Simulation summary

r2SCAN+U gives KCuMn2O6 (space group C2/m) an average volume per atom of 13.7 Å³ per atom.